Calculated properties

LaPdIn2 [#63] by PBEsol => DOS within ~0.2 eV of E_F 0.708 states/eV per atom
V3Cr [Immm], (010) surface, 4.1 Å film by TM => DOS within ~0.2 eV of E_F 1.570 states/eV per atom